Compound & Symmetry & Theory & Result \\
\hline
H$_{7}$IrMg$_{2}$ & Fm$\bar{3}$m & HSE06 & calculated electronic band gap 2.99 eV \\
NpSb & Fm-3m & r2SCAN & D$_{calc}$ 9.28 g/cm^3; ΔE vs. competing phases -84 meV/atom; energy of cohesion 4.43 eV/atom; D(E$_{F}$) 0.19 per eV per atom \\